First-principles data

Within r2SCAN, TaVPd intermetallic (space group P4mm, tetragonal) (superlattice period 1 + 1) is found to have a density of states within about 0.4 eV of the Fermi energy of 0.887 states/eV per atom.

MnCu4ZnIn2 intermetallic (space group P4/mmm, tetragonal) was studied in PBEsol, where its density of states within about 0.4 eV of the Fermi energy equals 0.368 states/eV per atom, its spin polarisation of the electronic states near the Fermi level equals -22.81 % and its maximum spin magnetic moment on a single atom equals 3.493 Bohr magnetons.

Within BEEF-vdW, yttrium titanium oxide (Y3TiO) (space group Pm-3m, cubic) (remark: doubtful: the run may have ended in a false, metastable or unconverged electronic or spin state) is found to have a density of states within about 0.4 eV of the Fermi energy of 1.263 states/eV per atom and a maximum spin magnetic moment on a single atom of 0.001 Bohr magnetons.

IrFe2Co2Ni (space group P21) (2 + 2 superlattice) was studied in r2SCAN, where its density of states within about 0.4 eV of the Fermi energy equals 0.856 states/eV per atom, its spin polarisation of the electronic states near the Fermi level equals -48.03 % and its maximum spin magnetic moment on a single atom equals 2.874 Bohr magnetons.

Within optB88-vdW, ordered HfRuSi0.5Ge0.5 (space group P-6m2, hexagonal) (superlattice period 1 + 1) is found to have a density of states within about 0.4 eV of the Fermi energy of 0.689 states/eV per atom.

Within rev-vdW-DF2, NbSeS (space group P3m1, trigonal) (superlattice period 3 + 3) is found to have a density of states within about 0.4 eV of the Fermi energy of 0.537 states/eV per atom.

CoSi (space group Pmmn) was studied in MVS, where its density of states within about 0.4 eV of the Fermi energy equals 0.509 states/eV per atom, its spin polarisation of the electronic states near the Fermi level equals -38.11 % and its maximum spin magnetic moment on a single atom equals 0.705 Bohr magnetons.

TaTiW2 intermetallic (space group P4/mmm, tetragonal) (superlattice period 1 + 1) was studied in WC, where its density of states within about 0.4 eV of the Fermi energy equals 1.149 states/eV per atom.